Calculated properties

According to r²SCAN+SOC, Pd₃Se₂Te₈Ti₂ in P3m1 has a density of states within about 0.4 eV of the Fermi level of 0.570 states/eV per atom.
According to BLYP, the neutral B interstitial in Ba₂MoO₄ in I4/mmm (supercell size: 35 atoms) has a density of states within about 0.4 eV of the Fermi level of 0.375 states/eV per atom.
According to AM05, Al₃Ga₂InTe₆ in Cm has a density of states within about 0.4 eV of the Fermi level of 0.363 states/eV per atom.
According to GGA-PBEsol, C₆HfN₂V₄Zr₃ in Pm (remark: doubtful: the cells may differ in a second way, such as a distortion that only some of them made, so their differences needn't come from the stated change) has a density of states within about 0.4 eV of the Fermi level of 0.407 states/eV per atom and an energy of mixing from Hf2V2C3N and Zr2V2C3N in the R-3m structure of -0.759 meV/atom.
At the GGA-PBEsol level, a substitutional In impurity at the Ag site in Ag₂FePd₉ in P4/mmm (1 out of 4) shows a density of states within about 0.4 eV of the Fermi level of 0.935 states/eV per atom, a spin polarisation near the Fermi level of -16.87 %, a net spin moment of the cell of 8.867 μB and a largest spin moment on one atom of 3.297 μB.
According to MS1, CoV₃ in Pm3̄n has a density of states within about 0.4 eV of the Fermi level of 0.931 states/eV per atom.
According to GGA-PBEsol, a neutral As-on-Bi antisite defect in AsBiRh₂ in P2₁/c (supercell size: 32 atoms) has a density of states within about 0.4 eV of the Fermi level of 0.549 states/eV per atom.
At the r2SCAN meta-GGA level, a substitutional Re impurity at the Ge site in Ge₂Hf₃ in P4/mbm (1 out of 12) shows a density of states within about 0.4 eV of the Fermi level of 0.595 states/eV per atom.